Calculated properties

Q: What does AM05 give for Zr4Co4ZnAg in C2/m, #12 (remark: doubtful: it includes the strain energy of another functional's geometry)?
A: The ΔE_mix vs. Immm Zr2Co2Ag and Immm Zr2Co2Zn is -4.274 meV/atom.